Simulation summary

[r2SCAN] orthorhombic Mo2 Nb1 Ta1 Tc2 Ti1 in Cmmm: bulk modulus = 240 GPa
[r2SCAN+U] cubic Cu24 Dy4 Li1 Na3 O32 in Im-3 (remark: 4f moments left out; the magnetic order is undecided): largest atomic moment = 0.60 μB, lead of parallel spins over the best other order = -69.8 meV per magnetic atom
[r2SCAN] cubic Ba2 Bi1 O6 Sc1 in Fm-3m: density = 7.04 g/cm³, energy above competing phases = -98 meV/atom, cohesive energy = 5.42 eV/atom
[r2SCAN] AlV2O6(OH) in Cmmm: volume = 18.0 Å³ per atom
[r2SCAN+D4] monoclinic Mo3 Nb2 Te10 in C2/m: volume = 26.3 Å³ per atom
[HSE06] monoclinic Ge1 Nd2 O4 in C2/m (remark: 4f levels left out): computed band gap = 2.02 eV
[optB86b-vdW] Ge2Sb in R-3m, no spin: volume = 27.3 Å³ per atom
[an optimally tuned hybrid (PBE-based, with a spin-orbit correction)] monoclinic Lu1 O4 Y1 in Cm: computed excess of the least direct gap over the band gap, by the optimally tuned hybrid = 0.16 eV
[r2SCAN] trigonal N9 Zr7 in P-31m: energy of formation = -1.73 eV per atom
[r2SCAN] Cu3Sc4O8 in R-3m (remark: the magnetic order is undecided): largest atomic moment = 0.27 μB, magnetisation = 0.06 T, size of the spin polarisation at Fermi level = 100 %, lead of parallel spins over the best other order = 0.0 meV per magnetic atom
[r2SCAN+rVV10] (001)-oriented orthorhombic Ac2 N3 Os1 surface in Immm: work function = 1.80 eV
[r2SCAN] (10-14)-oriented hexagonal Ba1 Be3 O4 surface in P-62c: surface energy = 1.21 J/m²